Simulation summary

An O atom (bonded to 4 Zr at 2.06 to 2.38 Å; 3.3 Å from the defect's centre; 2.6 Å into the amorphous ZrO2 from the interface) at interstitial H (charge +1; 2.4 Å into the amorphous ZrO2 from the interface) in a stack of amorphous Al₂O₃ with an amorphous ZrO₂ overlayer was studied in HSE06 ΔSCF (remark: atoms' shifts narrowly missed their lab check; one small model of the interface), where its O 1s core-level shift with respect to the mean binding energy in the interior of a-ZrO₂ without the defect equals 0.95 eV. Within LAK ΔSCF on r²SCAN geometries, an O atom (neighbours Zn at 1.97 Å (which has 4 O), Zn at 2.03 Å (4 O), Zn at 2.03 Å (4 O), Zn at 2.12 Å (4 O); 2.58 Å from the defect) at interstitial H (charge -1; as H on metal; nearest metals Zn at 1.5 Å, Zn at 2.0 Å, Zn at 2.7 Å, Zn at 2.8 Å and Zn at 3.0 Å) in amorphous Ga-Zn oxide (Ga:Zn = 1:5) (remark: not checked against measurements; a learned potential made the glass; usually not the lowest form at this charge; without the cell's charged background, about 0.2 eV higher per unit of positive charge) is found to have an O 1s core-level binding energy shift relative to the O average in the defect-free film of -0.61 eV.